Simulation summary

Crystal  Space group  Method  Modulus of elasticity in shear [GPa]  Young's modulus E [GPa]  measured
BiPtEu  P63/mmc  DFT-r2SCAN  18  49  -
scheelite-type YVO4  I41/a  DFT-r2SCAN  64  170  YVO4 (I41/amd): Young's modulus 133 GPa